Computed values

Q: What does LC-ωPBE give for GaAl3P2As2 (Amm2)?
A: The bulk modulus is 97 GPa.

Task: estimate the PBEsol result for ZrCoSi (P4/nmm).
Answer: bulk modulus 176 GPa

Task: estimate the PBEsol result for Sr2Au3Ga (Pmm2).
Answer: bulk modulus 55 GPa

Task: estimate the PET-MAD-S 1.6 (machine-learned potential) result for In3GaTe4 (R-3m).
Answer: bulk modulus 39 GPa

Q: What does PET-OMat-S (machine-learned potential) give for ZrInSeS (R3m)?
A: The bulk modulus is 30 GPa.

Task: estimate the PET-OMat-S (machine-learned potential) result for KMg3ZnBi3 (R3m).
Answer: bulk modulus 23 GPa

Task: estimate the SevenNet-l3i5 (machine-learned potential) result for HfTa2MoC3 (R3m).
Answer: bulk modulus 238 GPa

Task: estimate the PBEsol result for Nb2In5 (P4/mbm).
Answer: bulk modulus 104 GPa

Task: estimate the PBEsol result for Cd2ZnTe3 (C2).
Answer: bulk modulus 44 GPa

Q: What does PBEsol give for WVO4 (I41md)?
A: The bulk modulus is 260 GPa.

Q: What does SevenNet-l3i5 (machine-learned potential) give for InCrO2 (R-3m)?
A: The bulk modulus is 109 GPa.

Task: estimate the MACE-MPA-0 (machine-learned potential) result for PbTiAlSnO6 (Pm) (remark: doubtful: it relaxed to a cell whose proportions differ from the given one's by over 8%).
Answer: bulk modulus 72 GPa

Q: What does r²SCAN give for Co3CuNi (Cm)?
A: The bulk modulus is 201 GPa.

Q: What does PET-OMat-S (machine-learned potential) give for Cd4MgZn3S2Te6 (Cm)?
A: The bulk modulus is 40 GPa.

Task: estimate the HSE06 result for V4Cr3Ru (Pmmm).
Answer: bulk modulus 263 GPa

Task: estimate the MACE-MPA-0 (machine-learned potential) result for Cs3RbTeSSe4 (Cm).
Answer: bulk modulus 11 GPa

Q: What does MACE-MPA-0 (machine-learned potential) give for La2PtGa (P21/m)?
A: The bulk modulus is 57 GPa.

Q: What does PBEsol give for TiMoCoAl (F-43m)?
A: The bulk modulus is 166 GPa.

Task: estimate the SevenNet-0 (machine-learned potential) result for Co2ZnAl3 (P4/mmm) (remark: doubtful: it relaxed to a cell whose proportions differ from the given one's by over 8%).
Answer: bulk modulus 126 GPa

Q: What does Stillinger-Weber (force field) give for Hg5S2Te3 (I-4m2)?
A: The bulk modulus is 50 GPa.

Q: What does PBEsol give for FeRhCoGa (F-43m)?
A: The bulk modulus is 210 GPa.

Task: estimate the PET-MAD-S 1.6 (machine-learned potential) result for Sc2PdAg (P4/mmm).
Answer: bulk modulus 88 GPa

Task: estimate the HSE06 result for VMo (Pmmn).
Answer: bulk modulus 250 GPa

Task: estimate the PET-OMat-S (machine-learned potential) result for Hf3CoGa3 (C2/m).
Answer: bulk modulus 127 GPa